Calculated properties

compound  case  method  remark  ¹¹⁵In quadrupolar coupling constant C_Q [MHz]  electric-field-gradient (EFG) asymmetry η
a-InGaZnO4 at a low density of 5.53 g/cm³  In atom (bonded to 6 O; to 5 O without the defect; 3.80 Å from the defect) at interstitial H (charge -1; as H on metal; nearest metals Ga at 1.6 Å, Zn at 1.7 Å, Ga at 3.1 Å, Ga at 3.1 Å and Ga at 3.1 Å)  r2SCAN  such values missed their lab check, which had only other elements; a learned potential made the glass; usually not the lowest form at this charge  277  0.67